{"formula": "LiNiCrO3", "sg": "C2/m", "xc": "r²SCAN+U", "average volume per atom [Å³/atom]": 8.9}
{"formula": "NaRuO3", "sg": "Pnma", "xc": "r²SCAN+rVV10", "average volume per atom [Å³/atom]": 10.5}